First-principles data

Al3CuIr2Zr3 [P-62m, hexagonal], 193Ir Mössbauer parameters by DFT (r2SCAN) => iridium isomer shift referenced to metallic iridium 1.72 mm/s
(NH4)2PdCl6 [P21/c] by r²SCAN+rVV10 shifted to the HSE06 gap => index of refraction at 589 nm almost perpendicular to the ab-plane 2.26, refractive index along the b axis at 589 nm 2.30, refractive index for 589 nm light polarised at an angle of 4° to the a-axis 2.30
Ca3Zn4Al7 [C2/m] by DFT (r2SCAN) => ⟨V_Bader⟩(Ca) 13.8 Å³, ⟨V_Bader⟩(Zn) 24.6 Å³, ⟨V_Bader⟩(Al) 18.2 Å³
NiTlO3 [Pnma, orthorhombic] by r²SCAN+U => Tl 6s PDOS per atom integrated over occupied states 0.8, centroid of the occupied Tl 6s PDOS (E_F = 0) -5.64 eV, Tl 6p PDOS per atom integrated over occupied states 0.7, centroid of the occupied Tl 6p PDOS (E_F = 0) -3.64 eV, Ni 3d PDOS per atom integrated over occupied states 8.1, centroid of the occupied Ni 3d PDOS (E_F = 0) -3.64 eV
FeSrF6 [R-3m, rhombohedral] by r²SCAN+U => Fe 3d PDOS per atom integrated over occupied states 5.4, centroid of the occupied Fe 3d PDOS (E_F = 0) -6.05 eV, F 2p PDOS per atom integrated over occupied states 5.6, centroid of the occupied F 2p PDOS (E_F = 0) -2.88 eV
Al2Ga2Mg [I4/mmm, tetragonal] by DFT (r2SCAN) => formation enthalpy 0.0 eV/atom
Zn5Cu5Hf2 [Pmmm, orthorhombic] by DFT (r2SCAN) => electronic density of states N(E_F) with SO coupling 0.30 per eV per atom, cohesion energy calculated with SO coupling 3.41 eV/atom
AlNi12Cr3 [P4/mmm, tetragonal] by DFT (r2SCAN) => elastic stiffness C11 267 GPa, elastic stiffness C12 158 GPa, elastic stiffness C13 160 GPa, elastic stiffness C33 266 GPa, elastic stiffness C44 146 GPa, elastic stiffness C66 147 GPa